DFT results

According to one-shot HSE06 on r2SCAN+rVV10 orbitals and geometries, a free-standing (112) film of 8 cation layers cut from tetragonal (P42/nmc) HfO2 (indexed on a 3.6 × 3.6 × 5.2 Å cell, with 1 H2O taken up on each face per 36 Å² cell) (remark: the same calculation in r2SCAN+rVV10 missed its lab check; the bare film is only metastable; it may have no barrier to the lower form; only metastable) has an E_ads per H2O on the clean slab (negative if exothermic) of -2.611 eV.
According to r2SCAN+rVV10, a free-standing (111) film of 5 cation layers cut from non-polar orthorhombic (Pbcn) Hf0.5Zr0.5O2 (indexed on a 4.9 × 5.7 × 5.2 Å cell, Hf and Zr in alternate planes, with 1 HF taken up on each face per 48 Å² cell) (remark: not checked against measurements; the bare film is only metastable; it may have no barrier to the lower form; only metastable) has an E_ads per HF on the clean slab (negative if exothermic) of -2.617 eV.